Calculated properties

Task: estimate the rev-vdW-DF2 result for Hf4SSe6Te in P3m1, #156.
Answer: formation energy -1.37 eV per atom

Task: estimate the LDA result for ordered Au2S0.5Se0.5 in Amm2, #38 (remark: doubtful: it includes the strain energy of another functional's geometry).
Answer: formation energy 0.24 eV per atom

Task: estimate the GGA-PBE result for ordered In0.25Al0.75Sb in R3m, #160.
Answer: formation energy -0.14 eV per atom

Task: estimate the GGA-PBEsol result for Sn2Ge3Si3 in Cm.
Answer: formation energy 0.06 eV per atom

Q: What does GGA-PBEsol give for Cs2TiCl4Br2 in Imm2, #44?
A: The formation energy is -1.86 eV per atom.

Q: What does SevenNet-l3i5 (machine-learned potential) give for Sr2NbTiO6 in P4/mmm, #123?
A: The formation energy is -2.96 eV per atom.

Q: What does GGA-PBE give for SbPbS2 in P6_3/mmc, #194?
A: The formation energy is -0.06 eV per atom.

Q: What does optB88-vdW give for WSeTe in P-3m1, #164 (remark: doubtful: it includes the strain energy of another functional's geometry)?
A: The formation energy is -0.18 eV per atom.

Task: estimate the GGA-PBE result for Fe2Mo in P6_3/mmc, #194 (remark: doubtful: it includes the strain energy of another functional's geometry).
Answer: formation energy 0.02 eV per atom

Q: What does GGA-PBE give for Mo2GeC in P-4m2?
A: The formation energy is 0.50 eV per atom.

Q: What does MACE-MPA-0 (machine-learned potential) give for NbAu in P4/nmm, #129?
A: The formation energy is -0.07 eV per atom.

Task: estimate the GGA-PBEsol result for BiNbO4 in Cmmm.
Answer: formation energy -2.03 eV per atom